Computed values

Crystal & Symmetry & Case & Method & Cell volume per atom [Å3/atom] \\
\hline
Cd$_{6}$LaSc & P4/mmm, #123 & -0.8% (001) biaxial strain & DFT-PBEsol & 22.1 \\